Calculated properties

Compound & Space group & Theory & Remark & Energy relative to the Cccm phase [meV atom⁻¹] \\
\hline
cubic Ta (tantalum) & Fd-3m, cubic & optB88-vdW & doubtful: it includes the strain energy of another functional's geometry & 29.85 \\